formula & symmetry & system & functional & remark & total spin population on the Ga atoms [electrons] & total spin population on the O atoms [electrons] & total spin population on the Pb atoms [electrons] \\
\hline
β-Ga$_2$O$_3$ & C2/m & substitutional Pb impurity at the Ga site, S = 1/2 center of charge 0 and roughly Cs symmetry, on the Ga site coordinated by 6 O at 2.00 Å on average & r²SCAN on HSE06 geometries & this charge is never the stable one & 0.03 & 0.69 & 0.28 \\